Computed values

Formula  Symmetry  Case  Method  Result
ordered AgGaTe$_{1.5}$Se$_{0.5}$  No. 5  (20-1) face  r2SCAN+rVV10  specific surface energy 0.5 J m⁻²
MoSn$_2$  No. 180  -  r2SCAN+rVV10, from the Fermi surface  directionally averaged Drude plasma energy 2.47 eV